Computed values

We ran GFN1-xTB (tight binding) on beta-Ga2O3 [C2/m] (-2% biaxial strain in the (001) plane) and found that its strain energy Es is 7.093 meV atom⁻¹ and its mean biaxial stress (tension positive) is -5.234 GPa.

When the La-Au-Sn compound LaAuSn [P63mc] (-2% biaxial strain in the (0001) plane) is calculated with r²SCAN, the strain energy Es is 9.274 meV atom⁻¹ and the mean biaxial stress (tension positive) is -2.719 GPa.